{"compound": "clean Ru(101̄0) surface", "system": "reaction Hf(NMe2)4 → C8H23HfN4* + H* (by C-H scission; Hf(NMe2)4 = tetrakis(dimethylamido)hafnium) at a full inhibitor layer of aniline (bound by aniline → C6H6N* + ½ H2; 3.3 per nm²), less one molecule per cell,, 0.92 nm² slab cell, gas phase at 10 Pa", "method": "transition-state theory on optB88-vdW//r2SCAN+rVV10", "remark": "not checked against measurements; assumes that the H is carried off; crowded by its periodic images; its electronic state is in doubt; r2SCAN+rVV10's magnetism here may be an artefact; with estimated vibrations", "log10 of the net rate per site in s⁻¹ at 150 °C, for this reaction in the absence of competing ones": -0.5, "log10 of the net rate per site in s⁻¹ at 250 °C, for this reaction in the absence of competing ones": -1.0, "log10 of the net rate per site in s⁻¹ at 350 °C, for this reaction in the absence of competing ones": -1.9}
{"compound": "clean W(110) surface", "system": "reaction Hf(NMe2)4 → Hf(NMe2)3* + NMe2* (Hf(NMe2)4 = tetrakis(dimethylamido)hafnium) at a full inhibitor layer of aniline (bound by aniline → C6H6N* + ½ H2; 2.7 per nm²), less one molecule per cell,, 1.48 nm² slab cell, gas phase at 10 Pa", "method": "transition-state theory on optB88-vdW//r2SCAN+rVV10", "remark": "not checked against measurements; from a constrained structure, not a true saddle; the product can fall back, so it assumes a further step that takes 1 s; with estimated vibrations", "log10 of the net rate per site in s⁻¹ at 150 °C, for this reaction in the absence of competing ones": -18.2, "log10 of the net rate per site in s⁻¹ at 250 °C, for this reaction in the absence of competing ones": -18.5, "log10 of the net rate per site in s⁻¹ at 350 °C, for this reaction in the absence of competing ones": -18.7}